| Crystal | Space group | Case | Theory | Remark | Result |
|---|---|---|---|---|---|
| gaseous Hf(iPr)(NMe2)3 | - | name: tris(dimethylamido)(isopropyl)hafnium | G0W0@ωB97X-D3(BJ)//ωB97X-D3(BJ) | not checked against measurements | BE of occupied level 13 (levels counted from the highest, degeneracies grouped) 15.4 eV; BE of occupied level 14 (levels counted from the highest, degeneracies grouped) 16.0 eV; BE of occupied level 15 (levels counted from the highest, degeneracies grouped) 18.1 eV; BE of occupied level 16 (levels counted from the highest, degeneracies grouped) 19.8 eV; BE of occupied level 17 (levels counted from the highest, degeneracies grouped) 21.6 eV; BE of occupied level 18 (levels counted from the highest, degeneracies grouped) 22.7 eV |
| tetragonal MgSe2Zn | P-4m2, No. 115 | Er atom occupying a Mg lattice site, an ordered alloy | DD-RSH-CAM | a charge may not be stable; the carriers may be the host's own; this method missed its lab check; 4f levels left out | (-1/+1) defect level above the top of the valence band 3.70 eV; (-1/+1) defect level below the bottom of the conduction band 0.05 eV |
| SiO2(101) (α-cristobalite, 4.9 single silanols/nm²) | - | band of the O-H stretch of hydrogen-bonded OH bonded to Ge (mixed with the O-H stretch of hydrogen-bonded OH bonded to Si; the lower in wavenumber of 2 such; one mode per cell) at the reacting site before the step Ge-O-H* + Hf(NMe2)4 → Ge-O-Hf(NMe2)3* + HNMe2 (earlier: GeCl4 binds at O-H and loses Cl as HCl, then H2O replaces the grafted group's Cl with OH, releasing HCl (three times)), 1.6 nm² cell | r2SCAN+rVV10 | such values missed their lab check in r2SCAN+rVV10; rough for a hydrogen-bonded group | Morse-estimated fundamental ν_01 3119 cm-1 |
| reaction Ru(C6H6)(tmm)* → Ru(CH2C(CH)CH2)(C6H6)* + H* on Ru(0001) precovered with 10.1 O per nm² | - | 1.59 nm² cell, tmm: trimethylenemethane | harmonic transition-state theory on r2SCAN+rVV10//rev-vdW-DF2 | the same calculation in rev-vdW-DF2 missed its lab check on clean surfaces' barriers; any barrier to entering the layer is left out; may be too fast, as any rise to the separated fragments isn't counted | log10(reaction probability per collision from the gas) at 300 °C, site blocking by the layer ignored -1.4 |